With r²SCAN, we obtain for TiMnRhSi (F-43m) (at 300 K) a third- to second-order force ratio F_3/F_2 in percent at classical thermal displacements of 10, a percent of heat-carrying phonon scattering due to four-phonon processes of 5 and a percentage contribution of tunneling to thermal conductivity of 1.
With r²SCAN+U, we obtain for rhombohedral Sr6BiFe(BO3)6 (R-3) (T = 300 K) a third- to second-order force ratio F_3/F_2 in percent at classical thermal displacements of 14, a percent of heat-carrying phonon scattering due to four-phonon processes of 14 and a percentage contribution of tunneling to thermal conductivity of 33.
Calculations on matlockite-type CaClF (T = 300 K) with r²SCAN yield a third- to second-order force ratio F_3/F_2 in percent at classical thermal displacements of 16, a percent of heat-carrying phonon scattering due to four-phonon processes of 13 and a percentage contribution of tunneling to thermal conductivity of 7.
Calculations on orthorhombic Mg2PdO4 (Cmmm) (T = 300 K) with r²SCAN yield a third- to second-order force ratio F_3/F_2 in percent at classical thermal displacements of 14, a percent of heat-carrying phonon scattering due to four-phonon processes of 5 and a percentage contribution of tunneling to thermal conductivity of 1.
With r²SCAN, we obtain for rhombohedral CdGa4As4S (R3m) (T = 300 K) a third- to second-order force ratio F_3/F_2 in percent at classical thermal displacements of 17, a percent of heat-carrying phonon scattering due to four-phonon processes of 12 and a percentage contribution of tunneling to thermal conductivity of 1.
Calculations on beta-Tm2Si2O7 (T = 300 K) with r²SCAN yield a third- to second-order force ratio F_3/F_2 in percent at classical thermal displacements of 13, a percent of heat-carrying phonon scattering due to four-phonon processes of 11 and a percentage contribution of tunneling to thermal conductivity of 3.
Calculations on monoclinic Sr2(SeO4)F2 (C2/c) (T = 600 K) with r²SCAN yield a third- to second-order force ratio F_3/F_2 in percent at classical thermal displacements of 24, a percent of heat-carrying phonon scattering due to four-phonon processes of 21 and a percentage contribution of tunneling to thermal conductivity of 36.
Calculations on monoclinic K2CaThSe4 (P2/m) (T = 300 K) with r²SCAN+rVV10 yield a third- to second-order force ratio F_3/F_2 in percent at classical thermal displacements of 20, a percent of heat-carrying phonon scattering due to four-phonon processes of 9 and a percentage contribution of tunneling to thermal conductivity of 4.
Calculations on hexagonal ordered W0.5Mo0.5Te2 (P-6m2) (T = 300 K) with r²SCAN+rVV10 yield a third- to second-order force ratio F_3/F_2 in percent at classical thermal displacements of 14, a percent of heat-carrying phonon scattering due to four-phonon processes of 4 and a percentage contribution of tunneling to thermal conductivity of 0.00.
Calculations on monoclinic Sr2LaSbO6 (P21/c) (T = 600 K) with r²SCAN yield a third- to second-order force ratio F_3/F_2 in percent at classical thermal displacements of 21, a percent of heat-carrying phonon scattering due to four-phonon processes of 20 and a percentage contribution of tunneling to thermal conductivity of 40.
Calculations on vacancy-ordered double perovskite Rb2PdCl6 (Fm-3m) (at 300 K) with r²SCAN+rVV10 yield a third- to second-order force ratio F_3/F_2 in percent at classical thermal displacements of 20, a percent of heat-carrying phonon scattering due to four-phonon processes of 25 and a percentage contribution of tunneling to thermal conductivity of 12.
Calculations on PbFCl-type SmOCl (T = 600 K) with r²SCAN yield a third- to second-order force ratio F_3/F_2 in percent at classical thermal displacements of 20, a percent of heat-carrying phonon scattering due to four-phonon processes of 16 and a percentage contribution of tunneling to thermal conductivity of 7.
With r²SCAN, we obtain for CuZnPdO4 (Imma) (at 600 K) a third- to second-order force ratio F_3/F_2 in percent at classical thermal displacements of 23, a percent of heat-carrying phonon scattering due to four-phonon processes of 10 and a percentage contribution of tunneling to thermal conductivity of 4.
With r²SCAN+U, we obtain for monoclinic FeRuO4 (P21/c) (T = 600 K) a third- to second-order force ratio F_3/F_2 in percent at classical thermal displacements of 21, a percent of heat-carrying phonon scattering due to four-phonon processes of 8 and a percentage contribution of tunneling to thermal conductivity of 8.
With r²SCAN+U, we obtain for rhombohedral NiFeO3 (R3) (T = 300 K) a third- to second-order force ratio F_3/F_2 in percent at classical thermal displacements of 17, a percent of heat-carrying phonon scattering due to four-phonon processes of 3 and a percentage contribution of tunneling to thermal conductivity of 3.
With r²SCAN+U, we obtain for rhombohedral BiCr3(BO3)4 (R32) (T = 600 K) a third- to second-order force ratio F_3/F_2 in percent at classical thermal displacements of 18, a percent of heat-carrying phonon scattering due to four-phonon processes of 14 and a percentage contribution of tunneling to thermal conductivity of 17.
Calculations on Ba2Zn2Bi2O (P63/mmc) (at 300 K) with r²SCAN+rVV10 yield a third- to second-order force ratio F_3/F_2 in percent at classical thermal displacements of 22, a percent of heat-carrying phonon scattering due to four-phonon processes of 8 and a percentage contribution of tunneling to thermal conductivity of 5.
Calculations on NaGaGe2O6 (C2/c) (at 300 K) with r²SCAN yield a third- to second-order force ratio F_3/F_2 in percent at classical thermal displacements of 15, a percent of heat-carrying phonon scattering due to four-phonon processes of 15 and a percentage contribution of tunneling to thermal conductivity of 15.
Calculations on rhombohedral Cr2S3 (R-3) (at 600 K) with r²SCAN yield a third- to second-order force ratio F_3/F_2 in percent at classical thermal displacements of 23, a percent of heat-carrying phonon scattering due to four-phonon processes of 7 and a percentage contribution of tunneling to thermal conductivity of 3.
With r²SCAN, we obtain for arsenopyrite-type RhP2 (T = 600 K) a third- to second-order force ratio F_3/F_2 in percent at classical thermal displacements of 16, a percent of heat-carrying phonon scattering due to four-phonon processes of 3 and a percentage contribution of tunneling to thermal conductivity of 1.
Calculations on monoclinic La2P3N7 (C2/c) (T = 300 K) with r²SCAN yield a third- to second-order force ratio F_3/F_2 in percent at classical thermal displacements of 12, a percent of heat-carrying phonon scattering due to four-phonon processes of 3 and a percentage contribution of tunneling to thermal conductivity of 3.
Calculations on orthorhombic ordered ZrSe1.5S0.5 (Pmn21) (T = 300 K) with r²SCAN+rVV10 yield a third- to second-order force ratio F_3/F_2 in percent at classical thermal displacements of 18, a percent of heat-carrying phonon scattering due to four-phonon processes of 8 and a percentage contribution of tunneling to thermal conductivity of 2.
With r²SCAN, we obtain for monoclinic LiSmP4O12 (C2/c) (T = 600 K) a third- to second-order force ratio F_3/F_2 in percent at classical thermal displacements of 18, a percent of heat-carrying phonon scattering due to four-phonon processes of 23 and a percentage contribution of tunneling to thermal conductivity of 30.
With r²SCAN+rVV10, we obtain for Mg2Ga2Te5 (P-3m1) (at 300 K) a third- to second-order force ratio F_3/F_2 in percent at classical thermal displacements of 22, a percent of heat-carrying phonon scattering due to four-phonon processes of 14 and a percentage contribution of tunneling to thermal conductivity of 3.